| Crystal | Case | Method | Remark | Absolute height of the 1st of 3 peaks in the oxygen K-edge absorption spectrum [Mb] | O K-edge absorption cross section at the 2nd of 3 peaks [Mb] | O K-edge absorption cross section at the 3rd of 3 peaks [Mb] |
|---|---|---|---|---|---|---|
| amorphous ternary oxide containing indium and gallium in a mole ratio of 2 to 1 | O atom (neighbours Ga at 1.82 Å (which has 4 O), In at 2.15 Å (6 O), In at 2.16 Å (6 O), In at 2.56 Å (6 O)), undefected host, quenched structure no. 5, broadening width 1 eV, energies corrected to reproduce the experimental peak in ZnO | r2SCAN with a full core hole | not checked against measurements; a learned potential made the glass | 1.09 | 0.69 | 0.86 |